r2SCAN+rVV10 predicts that the reaction MoCl5 → MoCl4* + Cl* at a full inhibitor layer of 3-hexyne (bound by hexyne + H* → C6H11*; 2.8 per nm²), less one molecule per cell, on wurtzite-type CoO(0001) surface with a bridging OH coverage of 5.7 nm⁻² (model of the native oxide of Co) (lateral cell area: 1.40 nm²) has a Bader net atomic charge of the reacting Co at the saddle point of 1.23 e, a Bader net atomic charge of the reacting O at the saddle point of -0.85 e, a Bader net atomic charge of the reacting Mo at the saddle point of 2.20 e and a Bader net atomic charge of the reacting Cl at the saddle point of -0.66 e.
r2SCAN+rVV10 gives the reaction C4H7O* → C3H7* + CO* at a full inhibitor layer of butanal (bound by butanal → C4H7O* + ½ H2; 6.1 per nm²) on Co (0001), bare (lateral cell area: 1.47 nm²) a Bader net atomic charge of the reacting Co at the saddle point of 0.18 e.